{"compound": "wurtzite gallium monoarsenide", "space_group": "P6_3mc, No. 186", "observed": "GaAs (phase not stated): hole mass 0.082 m_e (smallest effective mass)", "method": "r2SCAN", "hole mass (harmonic mean over directions) [m_e]": 0.140, "median energy of the optical transitions [eV]": 4.151}
{"compound": "Ba2SrCl6", "space_group": "P-62m", "method": "vdW-DF3-opt2", "hole mass (harmonic mean over directions) [m_e]": 1.173, "shear modulus (Hill average) [GPa]": 19.06, "Young's modulus (Hill average) [GPa]": 49.49, "elastic constant C11 [GPa]": 67.26, "elastic constant C12 [GPa]": 32.58}
{"compound": "BeSe7TeZn7", "space_group": "P3m1, No. 156", "method": "r2SCAN", "hole mass (harmonic mean over directions) [m_e]": 0.336}
{"compound": "RbIBr2", "space_group": "R-3m", "system": "+1.2% uniaxial strain along [0001]", "method": "MS1", "remark": "doubtful", "hole mass (harmonic mean over directions) [m_e]": 2.435}
{"compound": "BaHfO8Sb2", "space_group": "C2/m, No. 12", "method": "LMBJ", "remark": "doubtful", "hole mass (harmonic mean over directions) [m_e]": 6.121}
{"compound": "AgCa2S4Sc", "space_group": "P2/m, No. 10", "system": "+2.4% [100] uniaxial strain", "method": "r2SCAN", "hole mass (harmonic mean over directions) [m_e]": 0.609, "energy relative to the unstrained cell [meV/atom]": 3.574, "uniaxial stress, positive in tension [GPa]": 2.335}
{"compound": "C6Cl2N2S4", "space_group": "P2_1/c, No. 14", "system": "(001) plane strained biaxially by +2.4%, remaining dimensions unchanged", "method": "rVV10", "remark": "doubtful", "hole mass (harmonic mean over directions) [m_e]": 3.805}
{"compound": "zinc monosulfide", "space_group": "P6_3mc, No. 186", "system": "+2.4% [11-20] uniaxial strain", "observed": "unstrained ZnS (phase not stated): hole mass 0.58 m_e", "method": "r2SCAN", "hole mass (harmonic mean over directions) [m_e]": 0.556, "energy relative to the unstrained cell [meV/atom]": 3.288, "uniaxial stress, positive in tension [GPa]": 2.293}
{"compound": "elpasolite cesium sodium scandium chloride", "system": "+1% (001) biaxial strain", "method": "mBEEF", "remark": "doubtful", "hole mass (harmonic mean over directions) [m_e]": 2.048}
{"compound": "Ga2In2SSe3", "space_group": "Pm, No. 6", "system": "-1.2% (001) biaxial strain", "method": "EV93", "hole mass (harmonic mean over directions) [m_e]": 0.446}
{"compound": "BaSrCu2O8", "space_group": "P1", "method": "PBEsol", "hole mass (harmonic mean over directions) [m_e]": 2.611}
{"compound": "C8H8O2Se2", "space_group": "P-1, No. 2", "method": "rVV10", "remark": "doubtful", "hole mass (harmonic mean over directions) [m_e]": 3.300}
{"compound": "CaO6PbTi2", "space_group": "Amm2, No. 38", "method": "r2SCAN", "remark": "doubtful", "hole mass (harmonic mean over directions) [m_e]": 1.574}
{"compound": "cadmium carbodiimide", "space_group": "R-3m, No. 166", "system": "(0001) plane strained biaxially by -2.4%, remaining dimensions unchanged", "method": "HSE06", "remark": "doubtful", "hole mass (harmonic mean over directions) [m_e]": 0.784}
{"compound": "Mg2O7Ta2", "space_group": "C2/m, No. 12", "method": "GAM", "hole mass (harmonic mean over directions) [m_e]": 1.653, "median energy of the optical transitions [eV]": 8.422}
{"compound": "HLaS", "space_group": "P-6m2, No. 187", "method": "r2SCAN", "hole mass (harmonic mean over directions) [m_e]": 0.465, "shear modulus (Hill average) [GPa]": 53.34, "Young's modulus (Hill average) [GPa]": 131.8, "elastic constant C11 [GPa]": 167.2, "elastic constant C12 [GPa]": 54.93}